Calculated properties

TiHfN in P3m1, Tiᵢ (q = 0), 27-atom cell
functional: r2SCAN meta-GGA
largest displacement magnitude among host-lattice atoms: 0.415 Å

FeThH₆ in R3̄m, Oᵢ (q = 0), 32-atom cell
functional: HSE06 hybrid DFT
largest displacement magnitude among host-lattice atoms: 1.038 Å

FeCaB in P4/nmm, Bᵢ (q = 0), 24-atom cell
functional: r2SCAN meta-GGA
largest displacement magnitude among host-lattice atoms: 0.470 Å

ZnSn₃Cd₂O₆ in Cm, Znᵢ (q = 0), 24-atom cell
functional: r2SCAN+D3(BJ)
largest displacement magnitude among host-lattice atoms: 3.025 Å

RuY₆I₁₀ in P1̄, Arᵢ (q = 0), 34-atom cell
functional: r2SCAN meta-GGA
largest displacement magnitude among host-lattice atoms: 0.398 Å

Rh₃Ti₂Mg in P4/mmm, Bᵢ (q = 0), 24-atom cell
functional: r2SCAN meta-GGA
largest displacement magnitude among host-lattice atoms: 0.530 Å

ZnNi₁₄Nb in P4/mmm, Hᵢ (q = 0), 32-atom cell
functional: r2SCAN meta-GGA
largest displacement magnitude among host-lattice atoms: 0.034 Å

ZrSc₂S₃ in P6₃/mmc, Sᵢ (q = 0), 36-atom cell
functional: r2SCAN meta-GGA
remark: doubtful: the result may have an error that comes from the set-up or the analysis
largest displacement magnitude among host-lattice atoms: 2.489 Å

MgCd2Zn3Se6 in Cm, neutral O interstitial, 36-atom cell
functional: r2SCAN meta-GGA
largest displacement magnitude among host-lattice atoms: 0.796 Å

In₂Sc₃Y₃N₈ in Pm, Scᵢ (q = 0), 32-atom cell
functional: r2SCAN meta-GGA
largest displacement magnitude among host-lattice atoms: 0.750 Å

Ga₂ZnY in P4/mmm, Yᵢ (q = 0), 32-atom cell
functional: r2SCAN meta-GGA
largest displacement magnitude among host-lattice atoms: 0.902 Å

Cu₃AsS₄ in P4̄3m, Clᵢ (q = 0), 32-atom cell
functional: r2SCAN meta-GGA
largest displacement magnitude among host-lattice atoms: 2.640 Å

zinc-blende GaN in F-43m, neutral N interstitial, 32-atom cell
functional: DFT (PBEsol)
largest displacement magnitude among host-lattice atoms: 0.648 Å

VTaSi in P6̄2m, Hᵢ (q = 0), 27-atom cell
functional: r2SCAN meta-GGA
largest displacement magnitude among host-lattice atoms: 0.070 Å

FeSeS in P2₁/c, Sᵢ (q = 0), 24-atom cell
functional: HSE06 hybrid DFT
largest displacement magnitude among host-lattice atoms: 0.488 Å

VInCaF₆ in P312, Fᵢ (q = 0), 27-atom cell
functional: DFT (PBEsol)
largest displacement magnitude among host-lattice atoms: 0.703 Å

ZnCuIrY₃Mg₃ in P3, Oᵢ (q = 0), 27-atom cell
functional: r2SCAN meta-GGA
largest displacement magnitude among host-lattice atoms: 0.231 Å

Hf₂Se₃Te in P2/m, Liᵢ (q = 0), 24-atom cell
functional: r2SCAN+D3(BJ)
largest displacement magnitude among host-lattice atoms: 0.125 Å

SnGe₅ in P3̄m1, Snᵢ (q = 0), 36-atom cell
functional: DFT (PBEsol)
remark: doubtful: the cell, or its vacuum, may be too small for this result
largest displacement magnitude among host-lattice atoms: 2.046 Å

AlV₁₅ in Pm3̄m, Bᵢ (q = 0), 32-atom cell
functional: r2SCAN meta-GGA
largest displacement magnitude among host-lattice atoms: 0.510 Å

Pt₂Sn₂VSe₁₀ in P3̄m1, neutral vanadium self-interstitial, 45-atom cell
functional: rVV10
largest displacement magnitude among host-lattice atoms: 0.402 Å

Pb₅Mg₂S₄Se₃ in R3m, Seᵢ (q = 0), 42-atom cell
functional: HSE06 hybrid DFT
largest displacement magnitude among host-lattice atoms: 0.962 Å

ZrV6Sn4 in C2/m, neutral N interstitial, 33-atom cell
functional: r2SCAN meta-GGA
largest displacement magnitude among host-lattice atoms: 0.066 Å

NiCo₈ in I4/mmm, Hᵢ (q = 0), 27-atom cell
functional: DFT (PBEsol)
largest displacement magnitude among host-lattice atoms: 0.038 Å

GaFeCaO₄ in Cmcm, V_O (q = 0) (4-fold site), 28-atom cell
functional: r2SCAN meta-GGA
largest displacement magnitude among host-lattice atoms: 1.049 Å

Al₂In₃NP₄ in Cm, Inᵢ (q = 0), 30-atom cell
functional: r2SCAN meta-GGA
largest displacement magnitude among host-lattice atoms: 1.674 Å

CuRh₃Ca₂Sb₄ in P4̄m2, Hᵢ (q = 0), 30-atom cell
functional: r2SCAN meta-GGA
largest displacement magnitude among host-lattice atoms: 0.335 Å

La2H5 in I41/amd, neutral O interstitial, 28-atom cell
functional: r2SCAN meta-GGA
largest displacement magnitude among host-lattice atoms: 2.561 Å

BaPtAuAs2 in P4/nmm, neutral N interstitial, 30-atom cell
functional: r2SCAN meta-GGA
largest displacement magnitude among host-lattice atoms: 0.759 Å

Ag₂Au₃ in P4/m, Agᵢ (q = 0), 30-atom cell
functional: r2SCAN meta-GGA
largest displacement magnitude among host-lattice atoms: 1.193 Å

TaRbSBr₄ in C2, Rbᵢ (q = 0), 28-atom cell
functional: r2SCAN+D3(BJ)
largest displacement magnitude among host-lattice atoms: 1.556 Å

Hg₂Cd₄Se₅Te in P3m1, Hᵢ (q = 0), 48-atom cell
functional: r2SCAN meta-GGA
largest displacement magnitude among host-lattice atoms: 1.126 Å